## AlAgSe2 [P3m1, no. 156], [1-100] axis strained uniaxially by +0.75%
CHGNet 0.3.0 (machine-learned potential) results
remark: without LO-TO splitting
ω_max(Γ): 290 cm^-1